Computed values

Calculations on the gas-phase silylation Sn(N(CH3)2)4 + SiH4 → Sn(N(CH3)2)3(SiH3) + HN(CH3)2 with ωB97X-D3(BJ) yield a Sn-Si bond length in the first product (bond formed by the reaction) of 2.54 Å, a MBO of the newly formed Sn–Si bond in product 1 of 0.92, a charge on Sn in the first product from Hirshfeld population analysis of 0.52 e, a d(H–N) of the new bond in the second product of 1.01 Å and a Mayer bond order of the new H-N bond in the second product of 0.98.